Simulation summary

With r2SCAN+rVV10, we obtain for In₄SbTe₃ (space group Pm3̄m) a bulk modulus of 53 GPa.

Calculations on Sc₃ON (space group R3̄) with r2SCAN yield a bulk modulus of 138 GPa.